Compound & Symmetry & System & Method & Remark & Result \\
\hline
hydrogen-covered Si(001)-(2×1) surface, apart from the reaction site, with one phosphorus atom directly underneath that site & - & reaction Cl* + H* → HCl(g) (recombinative desorption) at neighbouring atoms of two dimers in one row (Si-Cl and Si-H), A = 2.36 nm² per surface cell & transition-state theory on RPBE//r²SCAN+rVV10 & r2SCAN+rVV10 missed its lab check on barriers; the products lie above the transition state & log10 of the rate coefficient for crossing the barrier, in s⁻¹, at 400 °C 1.1; log10 of the rate coefficient for crossing the barrier, in s⁻¹, at 600 °C 3.9; log10 of the rate coefficient for crossing the barrier, in s⁻¹, at 800 °C 5.7; log10 of the rate coefficient for crossing the barrier, in s⁻¹, at 1000 °C 6.9 \\
ZrN & #225 & C trapped at a vacancy of Zr, C neighboring 1 N, matrix N moved off the regular sites, counting the energy to form the vacancy, diamond as C source, removed Zr sent to its elemental reservoir & r²SCAN+rVV10 on rescaled r²SCAN geometries & not checked against measurements & heat of solution without zero-point correction 5.82 eV \\
WF$_{6}$ on hydroxylated β-Ga$_{2}$O$_{3}$(010) with 5.8 μ1-OH and 5.8 bridging OH per nm² & - & non-dissociative adsorption, θ = 0.73 nm⁻² & r²SCAN+rVV10 & at best metastable, as a reacted form is lower in r2SCAN+rVV10; a bond of the surface opens & distortion energy of the surface on adsorption 3.98 eV; ΔE$_{def}$ of the adsorbate 3.98 eV; adsorbate-surface interaction energy E$_{int}$ at the adsorbed geometry -9.27 eV; nonlocal correlation contribution to the adsorption energy (dispersion) -0.52 eV \\
hydrogen interstitial defect in a-In-Zn-O, In/Zn = 5/1 & - & number of atoms: 174, sample index: 7 & HSE06 (relaxed in HSE06) + transition-state theory with r²SCAN prefactors & a learned potential made the glass; the activation energy is too high, to judge by measurements & defect diffusivity at 100 °C in charge state +1, as log10(D in cm²/s) -16.8; defect diffusivity at 200 °C in charge state +1, as log10(D in cm²/s) -13.8; defect diffusivity at 300 °C in charge state +1, as log10(D in cm²/s) -11.8; defect diffusivity at 400 °C in charge state +1, as log10(D in cm²/s) -10.4 \\
single K atom on freestanding pristine monolayer 1H-TaS$_{2}$ & - & - & r²SCAN+rVV10 on rev-vdW-DF2 geometries & this method missed its lab check; noisy, as this method makes the sheet falsely magnetic & E$_{sheet}$ + E$_{free}$ atom − E$_{sheet}$+atom at the most stable site 3.51 eV; E$_{TS}$ − E$_{free}$ atom for penetration through the sheet 5.00 eV \\
N3≡Ga• dangling bond near the Si$_{3}$N$_{4}$/GaN polar-face interfaces & - & 0.6 Å into the GaN from interface 1, the Ga face, (0001), of GaN against Si3N4, total charge +1, reaction: Ga-H + H on an anion → bare Ga + H2 & r²SCAN & one path at one site in one model; not checked against measurements & relative IS energy (reference: neutral dangling bond alone + H$_{2}$ gas + hole at E$_{v}$ of GaN) -2.91 eV; transition-state energy relative to an isolated neutral dangling bond, gas-phase H$_{2}$ and a hole at the valence-band maximum of GaN -1.58 eV; FS energy vs. bare neutral DB, H$_{2}$(g) and a hole at the GaN VB edge -1.93 eV \\
gaseous Mo(CO)6 & - & 10 Pa in 100 Pa N$_{2}$ & unimolecular rate theory on r²SCAN-D4//PBE0-D3(BJ) & the same calculation in ωB97M-V missed its lab check on main-group rates & decadic logarithm of the maximum total rate coefficient for single-step unimolecular decomposition in s⁻¹ at 100 °C -5.1; decadic logarithm of the maximum total rate coefficient for single-step unimolecular decomposition in s⁻¹ at 200 °C 0.0; decadic logarithm of the maximum total rate coefficient for single-step unimolecular decomposition in s⁻¹ at 300 °C 3.2; decadic logarithm of the maximum total rate coefficient for single-step unimolecular decomposition in s⁻¹ at 400 °C 5.1; temperature at which the upper bound on the total single-step unimolecular decomposition rate constant reaches 0.01 s⁻¹ 155 °C \\
solid Hf(C5Me5)(CH6B)3 (CH6B has SMILES [BH3-]C) & - & molecular crystal, space group P43, 4 formula units per primitive cell, hypothetical packing copied from the Zr analogue & r²SCAN-D4//rev-vdW-DF2 & the same calculation in rev-vdW-DF2 missed its lab check on differences between like compounds & static-lattice sublimation energy 96.2 kJ/mol; estimated sublimation enthalpy ΔH$_{sub}$ at 298 K (static ΔE$_{sub}$ − 2RT) 91.2 kJ/mol; static sublimation energy (D4 dispersion term only) 66.2 kJ/mol \\